r2SCAN gives ZrRhAs (P63mc, #186) a magnetization M of 0.0 μ_B/atom.

r2SCAN gives Ti5CuSb3 (P63/mcm) a theoretical density of 7.05 g cm⁻³, an energy relative to the most stable decomposition products of -33 meV/atom, a cohesive energy of 4.43 eV atom⁻¹ and a total DOS at the Fermi energy of 0.53 per eV per atom.

derived from HSE06, and from the study of doping limits (r²SCAN, against HSE06's band edges) predicts that 2-MnP4 has an energy difference between the n-type and p-type doping limits of 2.90 eV.

r2SCAN gives SrBe3O4 (P-62c) a calculated E_g of 4.7 eV.

r2SCAN predicts that Hf16Ni31CdAl16 (I-43m, #217) has a bulk modulus of 170 GPa.

the study of adsorption in HSE06 (starting from r²SCAN's structures) predicts that a (001) slab of orthorhombic Cu3Ge has an E_ads(S) from HSE06 of -0.55 eV.

r2SCAN gives KBa3Sn2TaO10 (P4/nmm, #129) a bulk modulus of 125 GPa.

r2SCAN predicts that Sr3Al2Si3O12 (Ia-3d, #230) has a magnetization M of 0.0 μ_B/atom.